Computed values

Formula & Space group & System & Method & Magnetic moment [μB per atom] \\
\hline
MnRuPdAl & F-43m & same cell size and shape as MnRuNiAl & DFT-r2SCAN & 1.0 \\
MnWF$_6$ & R-3 & - & HSE12s & 0.4 \\